{"formula": "silicon dangling bond back-bonded to three silicon atoms near the interface of HfO2 with Si(001)", "case": "0.6 Å into the Si from interface 1, the upper (001) face of Si against HfO2, total charge 0, reaction: Si-F + H2O → Si-OH + HF", "xc": "HSE06 hybrid DFT", "remark": "one path at one site in one model; the bonds that change differ from those named; an end point may not be fully relaxed; the path dips below its end; not checked against measurements", "energy of the final state relative to the neutral passivated site alone and H2O in the gas [eV]": 0.51}
{"formula": "As DB (AsGaIn back-bonded) near Al2O3/In0.5Ga0.5As(001) with As termination", "case": "1.4 Å into the In0.5Ga0.5As from interface 2, the lower As-terminated (001) face of In0.5Ga0.5As against Al2O3, total charge 0, reaction: As-H + H2O → As-OH + H2", "xc": "r2SCAN meta-GGA", "remark": "one path at one site in one model; an end point may not be fully relaxed; may include a change elsewhere in the stack; not checked against measurements", "energy of the final state relative to the neutral passivated site alone and H2O in the gas [eV]": 0.44}